First-principles data

As<sub>2</sub>Cs<sub>2</sub>In<sub>2</sub>S, slab model of the (110) surface, ~12 Å thick, indexed on the ordered crystal's axes, outermost Cs replaced by Rb | LDA | conduction band minimum below the vacuum level: 2.53 eV
ordered ZnS<sub>0.25</sub>Se<sub>0.75</sub> (P3m1), (11-20)-oriented surface, 9.8 Å slab | PBEsol+D3(BJ) | conduction band minimum below the vacuum level: 3.69 eV
AlBP<sub>2</sub> (Pmn2<sub>1</sub>), (100)-oriented surface, 12.1 Å slab | HISS | conduction band minimum below the vacuum level: 3.59 eV
GeTe (P4/m), (100)-oriented surface, 11.1 Å slab | AM05 | conduction band minimum below the vacuum level: 4.02 eV [observed: GeTe (R3m): electron affinity 4.2 eV (2e+20 carriers per cm³, from Al-Al2O3-GeTe junction, tunnelling)]
CSi (R3m), freestanding sheet, 3 ML | HISS (remark: doubtful) | conduction band minimum below the vacuum level: 2.46 eV [observed: CSi (4H, P63mc): electron affinity 3.55 eV]
NaPSe<sub>3</sub> (C2/m), (010)-oriented surface, 7.7 Å slab | PBEsol | conduction band minimum below the vacuum level: 3.35 eV
zirconium tin selenide (ZrSnSe<sub>4</sub>) (Cmc2<sub>1</sub>), freestanding sheet, 2 ML | r2SCAN+D3(BJ) | conduction band minimum below the vacuum level: 4.18 eV
lanthanum copper oxide (LaCuO<sub>3</sub>) (P2<sub>1</sub>/c), (001)-oriented surface, 12.5 Å slab | HSE06 | conduction band minimum below the vacuum level: 3.20 eV
PtN2, (001) film, about 12 Å thick, with As for the outermost N | TM | conduction band minimum below the vacuum level: 4.40 eV
Cd4HgSe5 (I-4m2), (100) surface, 8.6 Å film | r2SCAN | conduction band minimum below the vacuum level: 4.40 eV
Sc2Zr2O7 (C2/m), (110) surface, 15.8 Å film | PBEsol | conduction band minimum below the vacuum level: 3.02 eV
AtTl (Fm-3m), (001)-oriented surface, 7.0 Å slab | HISS (remark: doubtful: the k-points may have missed a band edge, or a crossing of bands) | conduction band minimum below the vacuum level: 2.72 eV
thallium cadmium antimonide (TlCdSb) (Pnma), (010)-oriented surface, 4.9 Å slab | rMS-RPBEl | conduction band minimum below the vacuum level: 3.30 eV
cesium sodium vanadium oxide (Cs<sub>2</sub>NaVO<sub>4</sub>) (P2<sub>1</sub>/m), (010)-oriented surface, 9.2 Å slab | r2SCAN+D3(BJ) | conduction band minimum below the vacuum level: 1.35 eV
PbTe, (11-20) film, about 11 Å thick, with Ge for the outermost Pb | r2SCAN | conduction band minimum below the vacuum level: 4.61 eV
strontium tungsten oxide (SrW<sub>2</sub>O<sub>6</sub>) (C2/m), (010)-oriented surface, 13.2 Å slab | v2-sregTM | conduction band minimum below the vacuum level: 4.46 eV